* zinc blende Zn0.67Mg0.33O with Y on 12.5% of the cation sites and compensating vacancies on 6.25% of the cation sites, stress-free, one quasi-random Zn23Mg16Y6O48 cell: HSE06 on r2SCAN+rVV10 geometries (remark: this method missed its lab check) theoretical band gap (counting any defect levels) 3.36 eV
* Mo(N(CH3)2)4* → Mo(N(CH3)2)3* + N(CH3)2* on H-precovered Mo(321) (10.8 H nm⁻²), 1.67 nm² cell: rev-vdW-DF2 (remark: this method missed its lab check on clean surfaces' barriers) energy barrier for the surface reaction from the adsorbed initial state 0.19 eV, ETS − E(gas-phase reactant) -2.73 eV
* F transfer to the surface (MoF5* → MoF4* + F*) on the Si-terminated (112) slab of tetragonal MoSi2 with a preadsorbed Mo layer of 19.4 atoms nm⁻², 1.24 nm² cell: harmonic transition-state theory on RPBE//rev-vdW-DF2 (remark: the surface itself rearranges; an adsorbed state may be short-lived; it may split as it lands; the barrier may be far too high, as the top wasn't joined to the reactant; no saddle, as the path falls straight to the products; may be too fast, as any rise to the separated fragments isn't counted; further bonds break past the saddle) log10(kf/s⁻¹) at 200 °C 6.1, log10(kf/s⁻¹) at 300 °C 7.4, log10(kf/s⁻¹) at 400 °C 8.3
* a-Ga-Zn-O (cation ratio Ga:Zn = 5:1), Ga atom (neighbours O at 1.86, 1.87, 1.92 and 1.93 Å; H at 1.74 Å; nearest metal Ga at 2.89 Å; 1.74 Å from the defect) at an O vacancy holding one H (charge 0; as H on metal; the missing O was bonded to 2 Ga and 2 Zn; nearest metals Zn at 1.8 Å, Ga at 1.9 Å, Ga at 2.0 Å, Zn at 2.2 Å and Ga at 3.3 Å): LAK on r2SCAN geometries (remark: a learned potential made the glass; it may ionize in a larger cell; this form is never the stable one in HSE06) Ns↑ − Ns↓ in the atom's PAW sphere 0.011 electrons, p spin population ρp inside the atom's PAW sphere 0.015 electrons, d-orbital spin population in the atom's PAW sphere 0.005 electrons
* the reaction IrCp(CO)2* → Ir(CO)2* + (Cp)* on Ir(211) precovered with 5.5 H per nm², 1.82 nm² cell: harmonic transition-state theory on optB88-vdW//rev-vdW-DF2 (remark: the same calculation in rev-vdW-DF2 missed its lab check on clean surfaces' barriers; an adsorbate's ring lies on the surface, and has nearly left its metal; the saddle is mainly another motion than the bond's breaking; may be too fast, as any rise to the separated fragments isn't counted) log10(kf/s⁻¹) at 200 °C 11.7, log10(kf/s⁻¹) at 300 °C 11.9, log10(kf/s⁻¹) at 400 °C 12.1
* AlH(CH3) on Al/Co-terminated CoAl(110) with 3.3 preadsorbed CH2CHCH2 per nm², 0.91 nm² cell: r2SCAN+rVV10//rev-vdW-DF2 (remark: the same calculation in rev-vdW-DF2 missed its lab check on clean surfaces; the slab's lower magnetic state isn't used) formation energy relative to Al(s) and CH4(g) -1.81 eV, adsorption energy relative to that on the clean surface (positive = destabilized) -0.03 eV
* hexagonal lanthanum sesquioxide, N atom occupying an O lattice site adjacent to a La vacancy defect, charge +1, at a 4-fold site of O, C1 symmetry, local vibrational mode: the 2nd highest of 3, an asymmetric O-N-O stretch: PBEsol at r2SCAN's lattice (remark: its lab check passed, but had no case like this) harmonic frequency 849 cm-1
* dimerized Ge(100) (2×1) fully covered by OH/H pairs, one per dimer, with the OH groups in line along one side of the row, O atom (bonded to 2 Ge of the surface) of reacted O3 (split into O (on Ge) and O2 (on Ge)), coverage 0.78 per nm²: r2SCAN ΔSCF on r2SCAN+rVV10 geometries (remark: not checked against measurements; other products may be lower) O 1s binding energy shift relative to O bonded to O in gas-phase O3 -6.72 eV, O 1s initial-state shift vs O bound to O in gaseous O3 -3.16 eV, final-state contribution ΔE_final to the O 1s BE shift from O bonded to a neighboring O in gaseous O3 -3.56 eV
* O2 on the clean SrO-terminated tetragonal SrTiO3(001) surface, coverage 0.83 per nm², intact: r2SCAN+rVV10 (remark: the real surface's reconstruction is left out) Q_Bader(adsorbate), net -0.16 e, VL shift upon adsorption 0.22 eV, absolute Hirshfeld spin moment of the adsorbate 1.80 μ_B
* baddeleyite-type hafnium(IV) oxide, Zr atom occupying a Hf lattice site adjacent to Cu in an interstitial position, charge 0, spin 1/2, about C1 symmetry, nucleus: Zr with 7 O at 2.10 to 2.32 Å and 1 Cu at 2.55 Å, part of the defect and with the most spin: r2SCAN on HSE06 geometries (remark: hardly checked against measurements for such a metal; this charge is never the stable one; much of the isotropic part may be the PAW potential's error; the isotropic part is numerically unsure by about 3 MHz; the orbital term is left out, and may be large; the isotropic part lacks core polarization; in a test radical the isotropic part was over 25% off the all-electron value) a_iso(⁹¹Zr) -5.24 MHz
* P42/nmc-phase Hf0.5Zr0.5O2 whose cation sites are 3.12% Ba and whose O sites are 1.56% vacant, the vacancies compensating the dopant, clamped to the polar phase's (111) plane at -3% biaxial strain, in its own lowest orientation, one quasi-random Zr16Hf15BaO63 cell: HSE06 on r2SCAN+rVV10 geometries (remark: not checked against measurements; the tetragonal cell is distorted, and is tetragonal only on average) top of the occupied states relative to that of the polar orthorhombic Pca2_1 film, anion-aligned -0.08 eV, CBO with respect to the polar Pca21 film, aligned at the anions 0.16 eV
* a-In-Ga-O (cation ratio In:Ga = 1:1), Ga atom (bonded to 4 O; to 5 O without the defect; 2.56 Å from the defect) at interstitial H (charge -1; as a hydroxyl; nearest metals Ga at 2.4 Å, In at 2.5 Å, In at 2.6 Å, Ga at 2.6 Å and Ga at 2.8 Å): DFT (r2SCAN) (remark: such values missed their lab check; a learned potential made the glass; it may ionize in a larger cell; metals trap two of the electrons, and in HSE06 such forms are almost never as stable as charge +1; includes a lasting rearrangement of the glass; the sign means little, as η is near 1) ⁷¹Ga C_Q 13.4 MHz, asymmetry parameter of the nuclear quadrupole interaction 0.94
* initially bare InP(110), after adsorbing 24.5 O per nm², reaction O(g) → O(surface), 1.47 nm² cell: rev-vdW-DF2//r2SCAN+rVV10 (remark: r2SCAN+rVV10 missed its lab check on metals; a rebuilt layer, which a real surface needn't reach) mean energy change of the reaction on going from zero to this coverage -5.98 eV
* a-In–Ga–Zn–O with cation ratio In:Ga:Zn = 3:2:1, O atom (bonded to 3 In and 1 Ga; 3.84 Å from the defect) at an O vacancy holding one H (charge -1; as H on metal; the missing O was bonded to 1 In, 1 Ga and 1 Zn; nearest metals In at 1.7 Å, Ga at 1.8 Å, Ga at 2.7 Å, Ga at 3.1 Å and In at 3.7 Å): DFT (r2SCAN) (remark: not checked against measurements; a learned potential made the glass; metals trap two of the electrons, and in HSE06 such forms are almost never as stable as charge +1; includes a lasting rearrangement of the glass; without the cell's charged background, about 0.2 eV higher per unit of positive charge; with the core hole its sign may differ) initial-state ΔBE(O 1s) vs. the O mean in the defect-free film 0.00 eV, initial-state oxygen 1s core-electron binding energy minus that of the same atom without the defect -0.24 eV
* a-In–Ga–Zn–O with cation ratio In:Ga:Zn = 4:2:3, Zn atom (bonded to 4 O; 2.33 Å from the defect) at an O vacancy with one H 3.4 Å away (charge -1; as H on metal; the missing O was bonded to 1 In, 1 Ga and 2 Zn; the metals nearest to the vacant site are In at 1.4 Å, In at 2.1 Å, In at 2.1 Å, Zn at 3.0 Å and Ga at 3.4 Å): DFT (r2SCAN) (remark: not checked against measurements; a learned potential made the glass; metals trap two of the electrons, and in HSE06 such forms are almost never as stable as charge +1; without the cell's charged background, about 0.2 eV higher per unit of positive charge; with the core hole its sign may differ) initial-state ΔBE(Zn 1s) vs. the Zn mean in the defect-free film 0.03 eV, initial-state zinc 1s core-electron binding energy minus that of the same atom without the defect 0.13 eV
* OSiMe3- and OH-terminated amorphous SiO2 (2.1 and 2.1 per nm², respectively), C atom (in C5H8O2; bonded to 2 C and O) of reacted acetylacetone (enol) (turned into C6H11O2 (with CH3 from the slab, on Si)), coverage 0.69 per nm²: PBEsol ΔSCF on r2SCAN+rVV10 geometries (remark: its lab check passed, but had no case like this; one small patch, and a learned potential made the glass; the surface is metastable, as it has a lower form; other products may be lower) BE(C 1s) relative to E_vac of the surface prior to adsorption (single-line experimental calibration) 291.04 eV